crystal & space group & case & functional & remark & equilibrium activation enthalpy of vacancy-assisted diffusion, with its most stable site as the zero of energy [eV] \\
\hline
W & Pm-3n & solute Ru atoms & optB86b-vdW on r2SCAN geometries & the same calculation in r2SCAN missed its lab check on differences between solutes & 6.40 \\